Crystal	Space group	System	Method	Remark	Electron affinity [eV]
WTe2	-	S substituting for Te in a sheet, 1 in 24	HLE17	doubtful	4.91
As1 Se2	C2	2D sheet, 2L	rVV10	doubtful	4.06
Ge1 O4 Sr2 (010) surface	P2₁/m	slab thickness = 14.6 Å	PBEsol	-	2.60
Al1 Ga1 Sb2 (100) surface	Pmn2₁	slab thickness = 13.0 Å	HSE06	-	3.75
PbZrF6	-	(110) film, about 9 Å thick, with H for the outermost F	LDA	-	3.34
In2PAs	Pmn21	(110) surface, 8.2 Å film	revTPSS	-	4.01
Cs1 K1 S1 (100) surface	P4/nmm	slab thickness = 10.1 Å	PBEsol	-	1.11
Cu2 Hg1 S3 Se1 Si1 (010) surface	Cm	slab thickness = 15.5 Å	HSE06	-	4.49